formula, system, functional, remark, stable charge with the Fermi level at the VBM of amorphous InGa3Zn2O8 [e], stable charge with the Fermi level at the CBM of amorphous InGa3Zn2O8 [e]
nitrogen on the oxygen site near the interface of a-HfO₂ on a-InGa₃Zn₂O₈, "6.4 Å deep in a-InGa₃Zn₂O₈, measured from interface 1", HSE06, one site in one model; shallow levels aren't counted, 1, -1
an O vacancy near the interface of amorphous Al2O3 on amorphous InGa3Zn2O8, "3.9 Å into the amorphous InGa3Zn2O8 from interface 2, at a site bonded to 2 Ga + 1 Zn", TASK, one site in one model; shallow levels aren't counted; a lower structure may be missing, 2, 0.00